* monoclinic TiWGe2Si2 [C2]: r2SCAN average distance from the W site to its 14 nearest neighbors 2.878 Å
* monoclinic ZrTiW4Mo6 [C2/m]: r2SCAN average distance from the W site to its 14 nearest neighbors 2.933 Å